First-principles data

- Pd5MnS (P4/mmm, #123): r2SCAN calculated electronic band gap 0.00 eV
- RaMg2OsH8 (P42/mmc): HSE06 calculated electronic band gap 3.31 eV